DFT results

the aqueous cleavage of the Si-O bond of Si(OSi(OH)3)(OH)2-OSi(OH)3 (a cluster model of SiO2) by HF2⁻, 3 further explicit waters, etchant at 1 mol/L, associative path by PBE0-D3(BJ)/SMD//B3LYP-D4 (remark: this method missed its lab check; in ωB97M-V/SMD it lies below a neighboring minimum, so is no barrier from that side) → free energy of the hydrogen-transfer transition state TS2 with respect to the isolated reactants at 25 °C 21.4 kJ/mol
Si–N bond cleavage in Si(NH$_{2}$)$_{3}$-N(CH$_{3}$)SiH$_{3}$ (a cluster model of SiCN) by HF in aqueous solution, 1 M etchant, 3 more waters treated explicitly, associative channel by r²SCAN-D4/SMD//B3LYP-D4 (remark: this method missed its lab check; in ωB97M-V/SMD it lies below a neighboring minimum, so is no barrier from that side) → free energy of the hydrogen-transfer transition state TS2 with respect to the isolated reactants at 25 °C -16.9 kJ/mol
the aqueous cleavage of the Si-O bond of Si(OSiH3)2(OH)-OSiH3 (a cluster model of SiO2) by H2SO4, 3 further explicit waters, etchant at 1 mol/L, its parts already together, associative path by PBE0-D3(BJ)/SMD//B3LYP-D4 (remark: this method missed its lab check; in ωB97M-V/SMD it lies below a neighboring minimum, so is no barrier from that side) → Gibbs energy of the Si–O cleavage transition state (TS2) at 25 °C measured from the reactants at infinite separation 71.1 kJ/mol
reaction of the HF$_{2}$⁻ anion with Si(CH$_{3}$)$_{3}$–NHSiH$_{3}$ (model compound for SiCN) that cleaves the Si–N linkage in water, 1 M etchant, 3 more waters treated explicitly, associative channel by ωB97M-V/C-PCM//B3LYP-D4 (remark: this method missed its lab check; in ωB97M-V/SMD it lies below a neighboring minimum, so is no barrier from that side) → Gibbs energy of the Si–N cleavage transition state (TS2) at 25 °C measured from the reactants at infinite separation 54.5 kJ/mol
hydrolysis of the Si–Ge bond in the SiGe cluster model SiH$_{3}$-GeH$_{3}$ by H2O in aqueous solution, pure water, 3 explicit water molecules added, direct reaction, no adduct formed by ωB97M-V/SMD//B3LYP-D4 (remark: this method missed its lab check; in ωB97M-V/SMD it lies below a neighboring minimum, so is no barrier from that side) → relative Gibbs energy of TS2 (2 H transfers, 25 °C, separated reactants = 0) 90.2 kJ/mol
Sn-O bond breaking by aqueous HF/H$_{3}$O⁺ etchant in the Sn(OH)$_{3}$-OSi(OH)$_{3}$ cluster model of Sn silicate, via initial addition of the incoming ligand to the metal, 1 M etchant as a preformed complex, 3 added explicit waters by ωB97M-V/SMD//B3LYP-D4 (remark: this method missed its lab check; in ωB97M-V/SMD it lies below a neighboring minimum, so is no barrier from that side; includes the metal's uptake of water; the metal may hold too few waters; forms with a further bridge, which can be much lower, were left out) → relative Gibbs energy of TS2 (2 H transfers, 25 °C, separated reactants = 0) -64.7 kJ/mol
aqueous cleavage of the Si-Si bond of SiF-Si under the dimer of a nine-atom cage cut from Si(100) and capped with H (a cluster model of silicon) by F⁻, 1 M etchant, 3 more waters treated explicitly, associative channel by ωB97M-V/C-PCM//B3LYP-D4 (remark: this method missed its lab check; no saddle was found, so a constrained structure stands in for it) → Gibbs energy change from the separated reactants to transition state 2 (Si–Si bond scission) at 25 °C 46.2 kJ/mol, free-energy change at 25 °C on going from the isolated reactants to the third transition state (formation of the Si-O bond) 57.8 kJ/mol
aqueous cleavage of the Si-O bond of Si(OH)2-O in the ring Si(OH)2O(SiH2O) (a cluster model of strained SiO2) by water, 3 additional explicit water molecules, pure water, associative mechanism by ωB97M-V/SMD//B3LYP-D4 (remark: this method missed its lab check; in ωB97M-V/SMD it lies below a neighboring minimum, so is no barrier from that side) → free energy of the hydrogen-transfer transition state TS2 with respect to the isolated reactants at 25 °C 12.5 kJ/mol
B-N bond breaking by H2O, with assistance from H$_{3}$PO$_{4}$, in the water-solvated B(OH)$_{2}$-NHSiH$_{3}$ cluster model of SiBN, 1 M etchant, 3 more waters treated explicitly, associative channel by PBE0-D3(BJ)/SMD//B3LYP-D4 (remark: this method missed its lab check; in ωB97M-V/SMD it lies below a neighboring minimum, so is no barrier from that side) → free energy of the hydrogen-transfer transition state TS2 with respect to the isolated reactants at 25 °C 13.1 kJ/mol
the aqueous cleavage of the Si-N bond of Si(NHSiH3)2F-NHSiH3 (a cluster model of silicon nitride) by OH⁻, 3 further explicit waters, etchant at 1 mol/L, associative path by DLPNO-CCSD(T)/CBS//B3LYP-D4 plus ωB97M-V/SMD solvation (remark: this method missed its lab check; in ωB97M-V/SMD it lies below a neighboring minimum, so is no barrier from that side) → free energy of the hydrogen-transfer transition state TS2 with respect to the isolated reactants at 25 °C 24.8 kJ/mol
the aqueous cleavage of the Si-N bond of Si(NH2)3-NHSi(CH3)3 (a cluster model of SiCN) by HF2⁻, 3 further explicit waters, etchant at 1 mol/L, associative path by r²SCAN-D4/SMD//B3LYP-D4 (remark: this method missed its lab check; in ωB97M-V/SMD it lies below a neighboring minimum, so is no barrier from that side) → free energy of the hydrogen-transfer transition state TS2 with respect to the isolated reactants at 25 °C 2.2 kJ/mol
acid hydrolysis of the Si–C bond in the low-k organosilicate cluster model Si(CH$_{3}$)$_{2}$(OH)-CH$_{3}$ by aqueous H$_{3}$O⁺, dissociative mechanism, 3 additional explicit waters, etchant concentration 1 mol/L by DLPNO-CCSD(T)/CBS//B3LYP-D4 plus ωB97M-V/SMD solvation (remark: this method missed its lab check; in ωB97M-V/SMD it lies below a neighboring minimum, so is no barrier from that side; probably too high, as the hydronium must stay beside the bond) → free energy of the hydrogen-transfer transition state TS2 with respect to the isolated reactants at 25 °C 119.4 kJ/mol
Zr–N bond cleavage in Zr(OH)$_{3}$-NHZr(OH)$_{3}$ (a cluster model of an oxidized zirconium nitride surface) by HCl in aqueous solution, via initial addition of the incoming ligand to the metal, 1 M etchant as a preformed complex, 3 added explicit waters by r²SCAN-D4/SMD//B3LYP-D4 (remark: this method missed its lab check; no saddle was found, so a constrained structure stands in for it; includes the metal's uptake of water; the metal may hold too few waters; forms with a further bridge, which can be much lower, were left out) → Gibbs energy of the Zr–N cleavage transition state (TS2) at 25 °C measured from the reactants at infinite separation -111.0 kJ/mol
aqueous-phase oxidation of Ge(SiH$_{3}$)(OH)$_{2}$-SiH$_{3}$ (a model cluster for SiGe) with H$_{2}$O$_{2}$ at the Ge-Si bond, 6 extra explicit H2O, [etchant] = 1 M, multistep oxidation pathway by ωB97M-V/C-PCM//B3LYP-D4 (remark: this method missed its lab check; no saddle was found, so a constrained structure stands in for it) → Gibbs energy of the Ge–Si cleavage transition state (TS2) at 25 °C measured from the reactants at infinite separation 45.1 kJ/mol
the aqueous cleavage of the In-P bond of In(OH)2(H2O)-PH2 (a cluster model of InP) by HF, 3 further explicit waters, etchant at 1 mol/L, a path on which the metal first binds the new group by LC-ωPBE-D3(BJ)/SMD//B3LYP-D4 (remark: this method missed its lab check; no saddle was found, so a constrained structure stands in for it; includes the metal's uptake of water; the metal may hold too few waters) → free energy of the second transition state (formation of the In–F bond) relative to the isolated reactants at 25 °C 25.5 kJ/mol
aqueous Si–N bond cleavage in Si(NH2)3-NHSi(OH)3 (Si3N4 cluster model) by H2O with the assistance of H3PO4, plus 3 explicit H2O, etchant conc. 1 M, proceeding associatively by ωB97M-V/SMD//B3LYP-D4 (remark: this method missed its lab check; in ωB97M-V/SMD it lies below a neighboring minimum, so is no barrier from that side) → relative Gibbs energy of TS2 (2 H transfers, 25 °C, separated reactants = 0) -32.8 kJ/mol, Gibbs energy of the seventh transition state relative to the separated reactants (H transfer, 25 °C) -72.9 kJ/mol